crystal  case  method  remark  result
an extra He atom in amorphous TaN  in one cell, at the highest saddle of the easiest endless path, with nearby atoms Ta 1.81, Ta 2.00, N 2.08 Å away, without zero-point energy  PBEsol on rescaled r²SCAN geometries  not checked against measurements; for H in metallic glasses such barriers are mostly above the measured ones; a learned potential made the glass  activation energy of permeation per atom, from He gas 3.66 eV; diffusivity activation energy (Ea) 2.79 eV
added oxygen atom in amorphous Hf41Si11N48  one model cell, saddle point controlling the easiest unbounded migration path, neighbouring Si (1.61 Å) and Hf (2.38, 2.43, 2.52 Å), no ZPE  DFT-r2SCAN  not checked against measurements; an unconverged hop may be higher; for H in metallic glasses such barriers are mostly above the measured ones; a learned potential made the glass  per-atom activation energy of the permeation coefficient with spin-triplet O2 gas as the reference -2.50 eV; diffusivity activation energy (Ea) 2.17 eV
added chlorine atom in amorphous TiSi  in one cell, at the highest saddle of the easiest endless path, with nearby atoms Ti 2.27, Ti 2.32, Ti 2.34, Ti 2.51, Si 2.60 Å away, without zero-point energy  RPBE on rescaled r²SCAN geometries  not checked against measurements; for H in metallic glasses such barriers are mostly above the measured ones; a learned potential made the glass  Ea for permeation from Cl2(g) per atom 2.69 eV
added sulfur atom in amorphous Ti35Si22N43  in one cell, at the highest saddle of the easiest endless path, with nearby atoms Ti 2.26, Ti 2.28, Ti 2.33, Ti 2.33, N 2.38, Ti 2.38 Å away, without zero-point energy  DFT-r2SCAN  not checked against measurements; for H in metallic glasses such barriers are mostly above the measured ones; a learned potential made the glass  per-atom activation energy of the permeation coefficient with spin-triplet S2 gas as the reference 2.15 eV
an extra Br atom in amorphous WSi2  in one cell, at the highest saddle of the easiest endless path, with nearby atoms Si 2.40, W 2.48, Si 2.50, Si 2.57, Si 2.72 Å away, without zero-point energy  RPBE on rescaled r²SCAN geometries  not checked against measurements; for H in metallic glasses such barriers are mostly above the measured ones; a learned potential made the glass  Ea for permeation from Br2(g) per atom 5.21 eV
added fluorine atom in amorphous TaC  one supercell, rate-limiting saddle of the lowest-barrier percolating path, Ta at 1.97 and 2.12 Å and C at 2.15 Å nearby, without ZPE  RPBE on rescaled r²SCAN geometries  not checked against measurements; an unconverged hop may be higher; for H in metallic glasses such barriers are mostly above the measured ones; a learned potential made the glass  Ea for permeation from F2(g) per atom 0.22 eV